Calculated properties

bare Si(100), with buckled dimers (p(2×2)), C atom (bonded to 2 O and C, and to Si of the surface) of intact adsorbed CF3COOH, coverage 0.85 per nm²
functional: r2SCAN ΔSCF on r2SCAN+rVV10 geometries
remark: at best metastable, as a reacted form is lower
C 1s binding energy (referenced to the vacuum level of the adsorbate-free surface, calibrated to one measured line): 292.27 eV